| Crystal | Symmetry | System | Functional | Remark | Result |
|---|---|---|---|---|---|
| low-density amorphous InGaZnO4 (4.75 g/cm³) | - | O atom (bonded to 3 In and 1 Zn at 2.07 to 2.45 Å), pristine, quenched model 8 | LAK on r2SCAN geometries | such values missed their lab check; a learned potential made the glass | electric quadrupole coupling constant C_Q of the O-17 nucleus 2.48 MHz |
| diamond cubic Si | Fd-3m | interstitial Re, net spin 1 μB at charge 0 and 2 μB at charge -1 | HISS | the spin is unsure; such values missed their lab check | vertical absorption energy for exciting an electron from the defect at charge -1 to the conduction band 0.08 eV; E_em for hole capture at q = -1 (vertical, if radiative) 1.34 eV; vertical absorption energy for exciting a valence band electron to the defect at charge 0 1.39 eV |
| α-quartz SiO2(0001) terminated by 9.7 geminal silanols per nm², after OH → Cl exchange of 9.7 per nm² | - | reaction OH(surface) + HCl(g) → Cl(surface) + H2O(g), 1.44 nm² slab cell | rev-vdW-DF2//r2SCAN+rVV10 | not checked against measurements; a rebuilt layer, which a real surface needn't reach | cumulative average reaction energy up to this coverage, starting from zero 0.53 eV; ΔE_r averaged over the coverage interval starting at 6.3 nm⁻² and ending at this coverage 0.67 eV |
| CH3C(CH3)CH3 adsorbed on the Ru(0001) surface | - | - | rev-vdW-DF2 | this method missed its lab check | formation energy relative to CH4(g) and H2(g) 2.00 eV |
| amorphous HfO2 with 6.7 OH per nm² | - | reaction Ru(tmm)(CO)3 → Ru(tmm)(CO)2* + CO (Ru(tmm)(CO)3 = tricarbonyl(trimethylenemethane)ruthenium) at a full inhibitor layer of butylphosphonic acid (bound by BuPO3H2 + OH* → PC4H10O3* + H2O; 3.3 per nm²), less one molecule per cell,, 1.19 nm² cell | rev-vdW-DF2//r2SCAN+rVV10 | not checked against measurements; one patch of a glass that a learned potential made | ΔE, separated reactants → adsorbed products 1.05 eV; overall energy change of reaction from isolated reactants to isolated products 1.12 eV |
| reaction MoO2F2* + B* → MoO2F* + BF* on the Mo(110) surface | - | - | r2SCAN+rVV10//rev-vdW-DF2 | this method puts whole depositions too far uphill | reaction energy at infinite separation of the adsorbed species -0.55 eV |